According to DD-PBE0 on HSE06 geometries, S on Si's site next to Sn on Si's site in diamond cubic Si (space group Fd-3m) (charge +1, spin 1/2, about C3v symmetry, nucleus: Si with 4 Si at 2.35 to 2.36 Å, 8.12 Å from the atom with the most spin, mean of 3 alike) (remark: probably depends on the cell's size) has a ∫(ρ↑ − ρ↓) dV over the atom's Voronoi cell of 0.004 electrons.
According to LDA on r²SCAN+rVV10 geometries, (0001)-oriented wurtzite Al0.67Sc0.33N between shorted (110)-oriented molybdenum electrodes (8 cation planes thick, ordered alloy with zigzag chains of the rarer cation, bcc Mo strained to fit the film, abrupt single-domain model, with 1 N removed and 1 O added for each outermost cation at its top interface) (remark: not checked against measurements; such voltages were far off in lab checks, mostly with the wrong sign) has a Vbi at D = 0 (top electron barrier minus bottom) of -0.20 V.
According to r²SCAN, an O atom (bonded to 1 In and 3 Zn; 2.99 Å from the defect) at an O vacancy holding two H (charge +2; as one H on metal and a hydroxyl; the missing O was bonded to 2 In and 2 Zn; nearest metals Zn at 1.9 Å, In at 2.4 Å, Zn at 2.7 Å, In at 2.7 Å and Zn at 3.1 Å) in non-crystalline In-Zn oxide of metal composition In:Zn = 1:2 (remark: not checked against measurements; a learned potential made the glass; without the cell's charged background, about 0.2 eV higher per unit of positive charge; with the core hole its sign may differ) has an initial-state contribution to the O 1s binding energy shift from the average over O atoms in the defect-free film of 0.19 eV and an initial-state O 1s core-level shift (CLS) from the same atom's binding energy in the pristine structure of 0.36 eV.
At the PBEsol ΔSCF on r²SCAN geometries level, an Al atom (bonded to 8 Ti at 2.63 to 2.84 Å and 1 Nb at 2.65 Å; bonded to the added Nb; 0.3 Å into the electrode from the electrode's outer plane) at Nb on Hf's site (2.2 Å into the monoclinic HfO2(001) from the electrode's outer plane) in a stack of Ti3AlC–monoclinic HfO2–Ti3AlC junction with all three layers (001)-oriented (remark: atoms' shifts narrowly missed their lab check; one small model of the interface; the stack's own moments are left out; the frozen core made Al's shifts 12% off in test molecules) shows a ΔBE (Al 2p, same atom, with defect minus without) of -0.29 eV, an Al 2p core-level shift in the initial-state approximation, with respect to the same atom in the absence of the defect of -0.39 eV and a final-state relaxation contribution to the Al 2p BE shift vs. the same atom with no defect of 0.10 eV.
According to HSE, a Si dangling bond (backed by three O) with added F near the interface of SiO2 on Si(001) (model 2) (2.6 Å into the amorphous SiO2 from interface 1) (remark: one site in one model; its depth differs with its charge; the site was built around H, so may be tight; a lower structure may be missing; not checked against measurements) has a F binding energy with respect to the isolated atom, Fermi energy at the valence-band edge of Si (positive if binding is favourable) of 6.96 eV.
At the r²SCAN+rVV10 level, a Cl atom (bonded to Cl, and to Hf of the surface) of intact adsorbed Cl2 on HfO2(001) (monoclinic, clean surface) (adsorbate coverage of 0.95 per nm²) (remark: the surface is metastable, as it has a lower form; partly dissociated, with a bond stretched by over 18%; at best metastable, as a reacted form is lower; a bond of the surface opens) shows a r(Cl-Cl) of 2.39 Å, a r(Cl_ads–Hf_surf) of 2.58 Å and a z coordinate relative to the highest non-hydrogen atom of the slab without adsorbate of 2.0 Å.
According to LAK on r²SCAN geometries, an O atom (bonded to 3 Ga; to 2 Ga and 1 Zn without the defect; 3.62 Å from the defect) at interstitial H (charge -1; as a hydroxyl; nearest metals Ga at 2.5 Å, Ga at 2.8 Å, Ga at 2.8 Å, Ga at 2.8 Å and Zn at 3.2 Å) in non-crystalline Ga-Zn oxide of metal composition Ga:Zn = 5:1 (remark: such values missed their lab check; a learned potential made the glass; metals trap two of the electrons; the sign means little, as η is near 1) has an electric quadrupole coupling constant C_Q of the O-17 nucleus of 3.54 MHz.
At the r²SCAN level, an O atom (neighbours Ga at 1.84 Å (which has 4 O), Ga at 1.92 Å (5 O), Ga at 1.98 Å (3 O); 3.33 Å from the defect) at an O vacancy holding one H (charge 0; as H on metal; the missing O was bonded to 3 Ga; nearest metals Ga at 1.7 Å, Ga at 2.5 Å, Ga at 2.7 Å, Ga at 3.2 Å and Ga at 3.7 Å) in amorphous Ga2O3 (a-Ga2O3) (remark: not checked against measurements; a learned potential made the glass; this form is never the stable one in HSE06) shows a ¹⁷O a_iso of -92.0 MHz, a smallest-magnitude principal value of the ¹⁷O hyperfine tensor of -81.0 MHz, an intermediate-magnitude ¹⁷O A-tensor principal component of -82.0 MHz and a largest-magnitude principal value of the ¹⁷O hyperfine tensor of -113 MHz.
At the ωB97X-D3(BJ) level, the transition state of the gas-phase protolysis Hf(OH)3F + H2O → Hf(OH)4 + HF (singlet path) shows an unsigned imaginary frequency νi of 252 cm-1 and a net Hirshfeld charge on the first reactant moiety of -0.01 e.
According to RPBE//rev-vdW-DF2, cyclo[CH(SiCl3)CHCHCHCH]* splitting into cyclo[CH(SiCl2)CHCHCHCH]* and Cl* on Si-terminated HfSi(210) (lattice axes b < c < a) has an apparent activation barrier, referenced to the gas-phase reactant of 1.03 eV.
According to RPBE//rev-vdW-DF2, SiF4* ⟶ SiF3* + F* on a 15.3 nm⁻² Si-precovered, Si-terminated IrSi(011) surface (b < a < c) (1.57 nm² of surface per periodic cell) (remark: not checked against measurements; the surface itself rearranges; the layer is metastable) has an energy change of the surface reaction, each species adsorbed on its own of -1.17 eV.
At the HSE06 on r²SCAN geometries level, a Zn atom (neighbours O at 1.91, 1.99 and 1.99 Å; H at 1.76 Å; nearest metal In at 2.93 Å; 1.76 Å from the defect) at an O vacancy with one H 3.3 Å away (charge 0; as H on metal; the missing O was bonded to 1 In, 1 Ga and 1 Zn; the metals nearest to the vacant site are In at 1.7 Å, Zn at 2.1 Å, In at 2.2 Å, Ga at 3.4 Å and In at 3.5 Å) in amorphous indium gallium zinc oxide with an atomic ratio of In:Ga:Zn = 2:1:2 (remark: not checked against measurements; a learned potential made the glass; the isotropic part lacks core polarization; this form is never the stable one in HSE06) shows a ⁶⁷Zn isotropic hf coupling of -8.0 MHz, a principal ⁶⁷Zn HFCC (smallest in magnitude) of -6.1 MHz, a principal value of A(⁶⁷Zn) with the second-largest magnitude of -7.9 MHz and a ⁶⁷Zn HFC tensor principal value of greatest magnitude of -10.0 MHz.
At the HSE level, F on O's site in amorphous In-Ga oxide (In:Ga = 1:1) (at an O site originally bonded to Ga at 1.89 Å, Ga at 1.92 Å, In at 2.16 Å, Ga at 2.20 Å) (remark: a learned potential made the glass; not checked against measurements; one site in one model) shows a Fermi level, counted upwards from the conduction band minimum, at which the ion takes two electrons and parts into a neutral O vacancy and a distant ion (charge +1) of 0.53 eV.
According to PW6B95-D3(BJ)//ωB97X-D3(BJ), gas-phase oxidative addition of GeH4 at Rh(C2H4)2(acac) to form RhH(C2H4)2(GeH3)(acac) (acac: acetylacetonate) (remark: the same calculation in ωB97M-V missed its lab check on transition metals' reaction enthalpies; a species has a lower, rearranged form) has a 298 K reaction enthalpy of 8.6 kJ mol⁻¹.
According to r²SCAN on r²SCAN+rVV10 geometries, an S atom (in C8H21HfN2S; bonded to H and Hf; accepting an H bond from O) of the adsorbed product of the step O-Hf(NEt2)3* + H2S → O-Hf(NEt2)2(SH)* + HNEt2 (earlier: Hf(NEt2)4 binds at O-H and loses NEt2 as HNEt2) on α-cristobalite SiO2(101) surface with 4.9 single silanol groups per nm² (adsorbate coverage of 0.61 per nm²) (remark: the product may have lower forms) has a Bader atomic charge q(S) in the electronic ground state of -0.51 e, a Bader charge on core-ionised S, counting the hole's positive charge of -0.31 e and a core-hole-induced increase in the adsorbate's Bader electron count (overestimates CT) of 0.14.
According to r²SCAN+rVV10, a Cd atom (in CH3Cd; bonded to C, and to 3 Cu of the surface) of reacted CdMe2 (split into CH3Cd (on Cu) and CH3 (on Cu)) on bare Cu(111) surface (adsorbate coverage of 1.14 per nm²) (remark: other products may be lower) has a bond length d(Cd-C) of 2.14 Å, a shortest adsorbate–surface Cd–Cu distance of 2.60 Å, a length of the longest bond from cadmium to surface copper of 2.69 Å and a z coordinate relative to the highest non-hydrogen atom of the slab without adsorbate of 2.2 Å.
At the RPBE on r²SCAN geometries level, B_Pd substitutional defect in amorphous Pd80Si20 (site-averaged) (remark: not checked against measurements; a learned potential made the glass; only 2 sites gave a value; sites were chosen for an easy hop of the host's atom) shows a hopping barrier to a neighbouring vacant Pd site of 0.88 eV.
According to optB86b-vdW on r²SCAN geometries, the Li_Al defect in V2AlC (space group P63/mmc) (remark: not checked against measurements) has a dissolution energy of Li with elemental bulk Li and Al as reference states of 1.31 eV.
At the optB86b-vdW on r²SCAN geometries level, the Na_Rh defect in RhAl (space group Pm-3m) (rich limits from the elemental reference phases or the onset of spontaneous vacancy formation, neglecting secondary compound phases) (remark: not checked against measurements) shows a defect formation energy of dissolved Na, Rh-rich chemical potentials, bulk Na reference of 3.52 eV and a defect formation energy of dissolved Na, Al-rich chemical potentials, bulk Na reference of 1.79 eV.
At the rev-vdW-DF2//r²SCAN+rVV10 level, the reaction H* + Br* → HBr(g) (recombinative desorption) at neighbouring atoms of two dimers in one row (Ge-H and Sn-Br) on (001)-(2×1) surface of Ge, clean away from the reaction site (cell cross-section 2.56 nm² parallel to the surface) (remark: not checked against measurements) shows an energy change of reaction, final state = separated products of 1.51 eV.
According to DD-r²SCAN, the v_Si-F_i associate in 4H-SiC (Si_h site, net magnetic moment 0 μB when the charge is +1 and 1 μB when it is 0) (remark: the same atoms are lower as another defect; the spin is unsure) has a ΔQ in the one-dimensional configuration coordinate diagram (+1/0) of 1.17 amu^½ Å and a largest atom displacement on changing charge state, +1/0 of 0.20 Å.
At the ωB97M-V/SMD//B3LYP-D4 with no outer waters level, the aqueous conversion of [Co(C6H5N3)2(H2O)4]²⁺ (octahedral, quartet, ligand bound by 2 ring N, protonated at ring N ×2) to [Co(C6H5N3)2(H2O)3]²⁺ (trigonal bipyramidal, quartet, ligand bound by 2 ring N, protonated at ring N ×2) (balanced by liquid water; ligand, in any protonation state: benzotriazole) (remark: not checked against measurements) shows a standard Gibbs energy difference (products − reactants) at 25 °C of 25.5 kJ mol⁻¹.
At the ωB97X-D3(BJ) level, the pre-reactive complex for gas-phase ligand exchange between RhCl3 and SiH3N(CH3)2 to give Rh(N(CH3)2)Cl2 and SiH3Cl (spin multiplicity 1) shows an additional inter-reactant Rh–Si bond distance of 2.38 Å, a Mayer bond index of the additional Rh–Si bond joining the two reactants of 0.44, an additional inter-reactant Rh–H bond distance of 1.75 Å, a Mayer bond index of the additional Rh–H bond joining the two reactants of 0.34 and a net Hirshfeld charge on the first reactant moiety of -0.44 e.
At the r²SCAN+rVV10 level, the reaction Ta-O + H2S → Ta-SH + H-O of one molecule with one Ta-O bond in amorphous Ta2O5 (at one 2.02 Å bond picked as typical, with the attacked Ta bonded to 6 O, and the leaving O to 2 Ta at an angle of 167° to the bond) (remark: a learned potential made the glass; other bonds change too) shows a ΔZPE of the pre-reaction complex (vs. free molecule + bare glass) of 0.15 eV.
At the r²SCAN+rVV10 level, a lone silver adatom on monolayer MoSe2 shows a nearest Se neighbor distance at the minimum-energy binding site of 2.82 Å, a perpendicular height over the clean surface's highest atom, in the most favorable site of 2.09 Å, a Bader charge q in the most favorable site of 0.20 e and an adatom local spin magnetic moment, magnitude, by Hirshfeld analysis at the energetically most favorable site of 0.43 Bohr magnetons.
At the HSE level, vanadium (V, which isn't a vacancy) on Nb's site in ferroelectric LiNbO3 (space group R3c) (remark: this charge state isn't settled) shows a nearest-neighbor V-O distance (charge state -4) of 2.07 Å and a V displacement from the ideal lattice site, charge state -4 of 0.17 Å.
According to HSE, Rh on Ga's site in InGaZnO4 (space group P2/m) (Ga and Zn ordered in rows, charge 0, spin 1, about Cs symmetry, nucleus: Ga with 5 O at 1.87 to 2.19 Å, 3.35 Å from the atom with the most spin, mean of 2 alike) (remark: the isotropic part lacks core polarization) has an A_iso(⁶⁹Ga) of 20.6 MHz and a dipolar hyperfine coupling T(⁶⁹Ga) (A∥ = A_iso + 2T) of 1.61 MHz.
At the optB88-vdW//rev-vdW-DF2 level, CHOH adsorbed on Rh(111) precovered with 2.5 Me-amd per nm² (1.57 nm² cell, Me-amd: N,N'-dimethylacetamidinate) (remark: the same calculation in rev-vdW-DF2 missed its lab check on clean surfaces; the clean surface's cell may differ in width) shows a ΔE_ads relative to the clean surface (positive = weaker adsorption) of -0.13 eV.
At the rev-vdW-DF2 level, solid Mg(C14H29N2Si)2 (C14H29N2Si has SMILES C[Si](C)(CN1CCCCC1)[N-]C1CCCCC1) (molecular crystal, space group P2/c, 4 formula units per primitive cell) (remark: this method missed its lab check on differences between like compounds; this functional's sublimation energies depend on the pseudopotentials) shows a vibrationless sublimation energy Δ_subE at 0 K of 176.4 kJ mol⁻¹, a sublimation enthalpy at 298 K from the static energy with a −2RT correction of 171.4 kJ mol⁻¹, a ΔE (crystal → unrelaxed gas-phase molecules) of 182.7 kJ mol⁻¹ and an energy change upon gas-phase geometry optimization of a molecule extracted from the crystal of -6.3 kJ mol⁻¹.
According to ωB97X-D3(BJ), the gas-phase abstraction Rh(MeCp)(chd) + OH → Rh(cyclo[C(CH2)CHCHCHCH])(chd) + H2O (chd: 1,3-cyclohexadiene) has a Hirshfeld stockholder charge on the first product's rhodium atom of 0.33 e, a length of the new oxygen–hydrogen bond in the second reaction product of 0.96 Å, a Mayer's bond order for the new oxygen-hydrogen bond in the second-listed product of 1.00 and a Hirshfeld charge on O in the second product of -0.33 e.
According to HSE06 on r²SCAN geometries, an In atom (bonded to 6 O at 2.12 to 2.40 Å) in amorphous In-Zn oxide (In:Zn = 2:1) (defect-free, quenched sample 4) (remark: such values missed their lab check, which had only other elements; a learned potential made the glass) has a quadrupole coupling constant C_Q of ¹¹⁵In of -238 MHz.
At the ωB97M-V//ωB97X-D3(BJ) level, the gas-phase ligand exchange PtH(MeCp)(CH3)2 + BH3 → PtH2(MeCp)(CH3) + BH2CH3 shows an Eckart κ(T) for the highest transition state at T = 100 °C of 1, an Eckart κ(T) for the highest transition state at T = 200 °C of 1, an Eckart κ(T) for the highest transition state at T = 300 °C of 1 and an Eckart κ(T) for the highest transition state at T = 400 °C of 1.